[r2SCAN meta-GGA] Ga₂O₃ in the amorphous state, O atom (bonded to 3 Ga; 1.59 Å from the defect) at interstitial H (charge -1; as a hydroxyl; nearest metals Ga at 2.5 Å, Ga at 2.5 Å, Ga at 2.8 Å, Ga at 3.0 Å and Ga at 3.0 Å) (remark: such values missed their lab check; a learned potential made the glass; metals trap two of the electrons, and in HSE06 such forms are almost never as stable as charge +1; includes a lasting rearrangement of the glass): quadrupole coupling C_Q of ¹⁷O = 2.23 MHz, field-gradient asymmetry η = 0.58
[scalar-relativistic LDA] isolated system of one neutral bromine atom and one neutral molybdenum atom, lowest electronic state found, unrestricted calculation (remark: unlike r2SCAN's): net number of unpaired spins (0.8 Å apart) = 1, net number of unpaired spins (0.9 Å apart) = 1, net number of unpaired spins (1 Å apart) = 1, net number of unpaired spins (1.5 Å apart) = 1, net number of unpaired spins (1.6 Å apart) = 3
[LDA on r²SCAN+rVV10 geometries] Mg in place of Ti paired with a vacancy of O at the 180° domain wall on (100) in tetragonal PbTiO3, with a and b clamped to SrTiO3, charge 0, defect at (0.5, 0.5, 0.5) and (0.5, 0.5, 0) of the non-polar parent's cell, one defect per 65 Å² of wall, wall moving held flat (remark: not checked against measurements; the defect partly reverses its neighbours; may not be converged with the cell's length): barrier for the wall to step through the defect (easier direction) = 0.213 eV, barrier for the wall to step through the defect (harder direction) = 0.223 eV, highest overall climb for the wall to pass the defect (easier direction) = 0.483 eV, highest overall climb for the wall to pass the defect (harder direction) = 0.674 eV
[r²SCAN+rVV10] hexagonal wurtzite GaN containing scandium on 16.7% of cation sites, arranged as whole columns along [0001], Ga₄₀Sc₈N₄₈ supercell, zero stress (remark: not checked against measurements): static permittivity perpendicular to c (at fixed strain) = 10.15, static permittivity along c (at fixed strain) = 11.60
[LAK on r²SCAN geometries] InGaZnO₄ quenched into the amorphous state at 270 K ps⁻¹, Zn atom (bonded to 4 O at 1.90 to 2.05 Å), melt-quench model no. 2, without defects (remark: such values missed their lab check; a learned potential made the glass): quadrupole coupling C_Q of ⁶⁷Zn = -19.8 MHz
[RPBE//r²SCAN+rVV10] Ru(0001) surface, no adsorbates or surface termination groups, reaction W(CO)5* → W(CO)4* + CO* (further dissociation; following W(CO)6 → W(CO)5* + CO*; the grafted W is bonded to four Ru of the surface), surface cell area 1.01 nm² (remark: not checked against measurements; the saddle may be that of another motion): activation barrier (from an intermediate) = 0.10 eV, reverse barrier = 0.10 eV, overall barrier (largest rise from any state to a later one) = 0.16 eV
[ωB97M-V//ωB97X-D3(BJ)] gas-phase dissociation NiF(dmamp)⁺ → NiF + dmamp⁺ (rearranged), dmamp: 1-dimethylamino-2-methyl-2-propoxo (remark: not checked against measurements): dissociation energy at 0 K = 0.81 eV
[HSE06 on r²SCAN geometries] amorphous indium gallium zinc oxide with an atomic ratio of In:Ga:Zn = 2:2:1, In atom (bonded to 5 O and 1 H; to 6 O without the defect; 2.00 Å from the defect) at interstitial H (charge -1; as H on metal; nearest metals In at 1.9 Å, In at 2.0 Å, Ga at 2.6 Å, Ga at 3.1 Å and In at 3.1 Å) (remark: such values missed their lab check, which had only other elements; a learned potential made the glass; usually not the lowest form at this charge): quadrupole coupling C_Q of ¹¹⁵In = -209 MHz
[ωB97M(2)//PBE0-D3(BJ)] gas-phase reaction Ga(OEt)3 + NH3 → Ga(NH2)(OEt)2 + EtOH (remark: not checked against measurements; the saddle lies below the separated products; the reactants first form a complex; the barrier from the reactants' complex may be much higher): activation enthalpy at 298 K (one step, from separated reactants) = -20.3 kJ/mol
[ωB97M-V//ωB97X-D3(BJ)] gas-phase dissociation LaH(OMe)2 → LaH(OMe) + OCH3 (remark: not checked against measurements): bond dissociation energy at 0 K = 4.82 eV
[r²SCAN-D4//ωB97X-D3(BJ)] the gas-phase reaction MoH2Cp2 + Si(OH)4 → MoH2(OSi(OH)3)Cp + CpH, second reactant: a molecular model of a silanol, in a model with no Si-H; surface modeled: silica (remark: not checked against measurements): reaction enthalpy at 298 K = 127.8 kJ/mol
[r²SCAN+rVV10] α-cristobalite SiO2(101) with 4.9 F per nm², ligand transfer F* + HCl → Cl* + HF, which hands Cl to a top Si atom (originally bonded to 3 O and 1 F), 1.63 nm² cell (remark: this method missed its lab check on barriers): activation barrier (from the adsorbed state) = 1.77 eV, transition-state energy (relative to the separated reactants) = 1.56 eV, reverse barrier (from the adsorbed products) = 1.26 eV, overall barrier (largest rise from any state to a later one, desorption included) = 1.77 eV
[r2SCAN meta-GGA] amorphous indium gallium zinc oxide with an atomic ratio of In:Ga:Zn = 1:1:2, Ga atom (neighbours O at 1.82, 1.83, 1.84 and 1.85 Å; nearest metal Ga at 2.99 Å; 3.81 Å from the defect) at interstitial H (charge +1; as a hydroxyl; nearest metals Zn at 2.3 Å, Zn at 2.6 Å, Zn at 2.6 Å, In at 2.7 Å and In at 2.8 Å) (remark: not checked against measurements; a learned potential made the glass; without the cell's charged background, about 0.2 eV higher per unit of positive charge; with the core hole its sign may differ): initial-state Ga 1s binding-energy shift (relative to its element's mean in the defect-free film) = -0.37 eV, initial-state Ga 1s binding-energy shift (relative to the same atom without the defect) = -0.29 eV
[PBEsol ΔSCF on r²SCAN+rVV10 geometries] Mo(110) surface with a 1/2 ML (2×1) oxygen overlayer in threefold sites, O atom (in O4Ru; bonded to Ru) of reacted RuO4 (split into O3Ru (on Mo) and O (on Mo)), adsorbed at a surface density of 0.89 × 10¹⁴ per cm² (remark: not checked against measurements; other products may be lower): core-level O 1s binding-energy shift (relative to O bonded to Ru in gaseous RuO4, after adding the adsorbate-free surface's work function) = -4.61 eV
[LC-ωPBE-D3(BJ)/SMD//B3LYP-D4] oxidation of the Si-Si bond in the silicon cluster model SiH₂(SiH₃)-SiH₃ by Br₂ in aqueous solution, microsolvated by 3 additional waters, 1 mol/L etchant, concerted oxidation (remark: this method missed its lab check; the change with temperature is unreliable; a lower path may exist): log10 of the Eyring rate per bond in s⁻¹ (80 °C, 1 mol/L of etchant) = -3.0
[BEEF-vdW on rev-vdW-DF2 geometries] clean anatase TiO₂(101) surface, ordered monolayer of the sulfonic acid C4H10O3S (R-SO3H → RSO3* + H*, R = butyl, H* on a surface anion), packing density 2.58 molecules/nm², 1 per supercell (remark: this kind of calculation missed its lab check; such changes were mostly too negative): change in work function on coating (the step in the vacuum level, with no band bending) = -0.12 eV
[HSE06-D3(BJ)//r²SCAN+rVV10] amorphous HfO2 with 6.7 OH per nm², reaction [C4H9O3P]H* + MoCl5 → [C4H9O3P]MoCl4* + HCl at a full inhibitor layer of butylphosphonic acid (bound by BuPO3H2 + OH* → PC4H10O3* + H2O; 3.3 per nm²), less one molecule per cell,, 1.19 nm² cell (remark: not checked against measurements; from a constrained structure, not a true saddle; one patch of a glass that a learned potential made; the true top may be higher): transition-state energy (relative to the separated reactants) = 0.31 eV, activation barrier (from the adsorbed state) = 1.84 eV
[transition-state theory on r²SCAN+rVV10] amorphous Ta2O5 with 4.7 OH per nm², reaction O-H* + Hf(NMe2)4 → O-Hf(NMe2)3* + HNMe2 (Hf(NMe2)4 = tetrakis(dimethylamido)hafnium) at a full inhibitor layer of (dimethylamino)trimethylsilane (bound by SiMe3(NMe2) + H* → SiC3H9* + C2H7N; 3.9 per nm²), less one molecule per cell,, 1.27 nm² cell, gas at 10 Pa (remark: not checked against measurements; an unconfirmed saddle; one patch of a glass that a learned potential made; the slab has a lower form; with estimated vibrations): log10 of the net rate per site in s⁻¹, ignoring competing reactions (150 °C) = -2.6, log10 of the net rate per site in s⁻¹, ignoring competing reactions (250 °C) = -3.1, log10 of the net rate per site in s⁻¹, ignoring competing reactions (350 °C) = -3.5
[DD-RSH-CAM] ZrO2 (space group Pca21), As on Zr's site: distance from the As atom to its nearest neighbour, O (charge +1) = 1.77 Å, displacement of the As atom from the lattice site (charge +1) = 0.28 Å, distance from the As atom to its nearest neighbour, O (charge -1) = 1.79 Å, displacement of the As atom from the lattice site (charge -1) = 0.46 Å
[r²SCAN ΔSCF on r²SCAN+rVV10 geometries] TiSi₂(001) (Strukturbericht C54, clean surface), C atom (in C3H9Si; bonded to 3 H and Si, and to Ti of the surface) of reacted SiMe3Cl (split into C3H9Si (on Si and Ti) and Cl (on Ti)), adsorbed at a surface density of 0.64 × 10¹⁴ per cm² (remark: its lab check passed, but had no case like this; the thin slab distorts; the surface is metastable, as it has a lower form; other products may be lower): core-level C 1s binding energy (from the Fermi level, calibrated to one measured line) = 284.58 eV
[r2SCAN meta-GGA] disilicon dinitride oxide (Si₂N₂O) (space group Cmc2₁), hydrogen interstitial, N↑ − N↓ equivalent to 0 μB at q = +1 and 1 μB at q = 0 (remark: one charge is never the lowest (negative U)): mass-weighted displacement ΔQ between the charge states (+1/0) = 2.05 amu^½ Å, largest displacement of an atom between the charge states (+1/0) = 1.31 Å
[DFT (PBEsol)] L12 Al₃Lu, after r2SCAN structural relaxation: product ρλ of resistivity and mean free path (constant mean free path) = 12.6 ×10⁻¹⁶ Ω m²
[rev-vdW-DF2] reaction Cu(P(CH3)3)(acac)* → Cu(acac)* + P(CH3)3* on Al-terminated θ-CuAl2(001), acac: acetylacetonate (remark: this method missed its lab check; a bond is so stretched that an adsorbate may be little more than its pieces; the barrier may be far too high, as the path may not begin at the reactant's lowest pose): activation barrier from the adsorbed reactant = 0.67 eV
[optB88-vdW//rev-vdW-DF2] scission of SiClI₃* into SiI₃* and Cl* on the (011) face of PtSi terminated by Si (axes b < a < c) (remark: the same calculation in rev-vdW-DF2 missed its lab check; the path may rise further; it probably has a faster way to split; only an estimate, as no saddle converged): energy of the transition state relative to the gas-phase reactant = -0.77 eV
[RPBE on r²SCAN geometries] scandium trialuminide (Al₃Sc) (space group Pm3̄m), tantalum diffusion via vacancies, substituting for Al, as a complex with a vacant Al site (remark: the same calculation in r2SCAN missed its lab check; sensitive to the numerical settings): activation energy of diffusion at a fixed vacancy concentration = 1.37 eV
[r2SCAN meta-GGA] Gd,Ga-codoped polar orthorhombic (Pca2_1) ZrO₂ with Gd on 6.25% and Ga on 6.25% of the cation sites and compensating vacancies on 3.12% of the O sites, at zero stress, single quasirandom Zr₂₈Gd₂Ga₂O₆₂ supercell without domain walls, tensor axes: 1 long axis, 3 along P (P = 0 in fluorite) (remark: not checked against measurements): piezoelectric constant e31 = 1.43 C/m², piezoelectric constant e32 = -4.22 C/m², piezoelectric constant e15 = -0.07 C/m², piezoelectric constant e24 = 0.91 C/m²
[r²SCAN+rVV10] Bi-doped monoclinic ZrO₂ (P21/c) with Bi on 12.5% of cation sites and charge-compensating vacancies on 3.12% of O sites, cell and ions relaxed to zero stress, single Zr₂₈Bi₄O₆₂ SQS cell (remark: the monoclinic phase is strongly distorted): mean static permittivity (at fixed strain) = 22.2, lowest principal static permittivity (at fixed strain) = 18.4, middle principal static permittivity (at fixed strain) = 22.8, highest principal static permittivity (at fixed strain) = 25.5
[DD-RSH-CAM] CuAu-I GaAlAs₂, cobalt-for-aluminum substitution, alloy with ordered site occupancies: distance from the Co atom to its nearest neighbour, As (charge 0) = 2.46 Å, displacement of the Co atom from the lattice site (charge 0) = 0.00 Å, distance from the Co atom to its nearest neighbour, As (charge -1) = 2.47 Å, displacement of the Co atom from the lattice site (charge -1) = 0.01 Å
[PBE0-D3(BJ) on r²SCAN+rVV10 geometries] porous organosilicate glass (SiCOH) with a CH3:Si ratio of 2:3 (Si₂₇C₁₈O₄₅H₅₄ model), reaction Si-O + NH3 → Si-NH2 + H-O of one molecule with one Si-O bond, one bond chosen as representative, 1.62 Å long, coordination 3 O + 1 C at the attacked Si and 2 Si at the leaving O, angle at that O 152° (remark: the glass is a bond-switching model): calculated gap of the cell at Γ (before the molecule comes) = 7.77 eV, calculated gap of the cell at Γ (with the molecule beside it, before it reacts) = 6.59 eV, calculated gap of the cell at Γ (at the transition state) = 6.87 eV, calculated gap of the cell at Γ (in the product) = 7.19 eV
[DFT (PBEsol)] aluminum nitride (AlN), Gaᵢ diffusion, path: the lowest for long-range travel within one plane, charge +1 (remark: a rival form or path lies close; not checked against measurements): migration volume (positive if pressure raises the barrier) = 1.9 Å³, slope of the migration barrier with tensile biaxial strain in the (001) plane = 6 meV/%, slope of the migration barrier with tensile strain under uniaxial stress along [100] (minimum over orientations) = -9 meV/%, slope of the migration barrier with tensile strain under uniaxial stress along [100] (maximum over orientations) = 24 meV/%
[r²SCAN with semicore states] amorphous indium gallium zinc oxide with an atomic ratio of In:Ga:Zn = 1:3:2, In atom (bonded to 6 O at 2.06 to 2.43 Å), melt-quench model no. 4, without defects (remark: such values missed their lab check, which had only other elements; a learned potential made the glass): quadrupole coupling C_Q of ¹¹⁵In = -297 MHz
[HSE06 on r²SCAN geometries] added Sc atom in a-Al₂O₃, charge q = +3, EF − E_VBM = Eg/2, mean of the per-cell minimum-energy sites (remark: not checked against measurements; a learned potential made the glass): solution energy (against a free Sc atom) = -7.83 eV